Simulation summary

## Fe₃Cd (space group Pm3̄n, #223)
optPBE-vdW results
volume per atom: 14.0 Å³/atom

## NbVC2 (space group Pmmn), 4 + 4 superlattice
DFT (r2SCAN) results
volume per atom: 10.1 Å³/atom

## YLuGe₂ (space group Pbcm, #57), (2+2) SL
SevenNet-0 (machine-learned potential) results
volume per atom: 22.2 Å³/atom

## Fe₂CoAl₂Ga₂ (space group Fmmm, #69), (1+1) SL
DFT (PBEsol) results
volume per atom: 12.9 Å³/atom